Crystal  Symmetry  Theory  Bulk modulus B_0 [GPa]
ScYIr4  F-43m  PBEsol  228